{"formula": "In3AlSb3As", "sg": "Pmm2", "xc": "rev-vdW-DF2", "remark": "doubtful: it includes the strain energy of another functional's geometry", "mixing energy relative to In3AlAs4 and In3AlSb4 in the Pmm2 structure [meV atom⁻¹]": 12.80}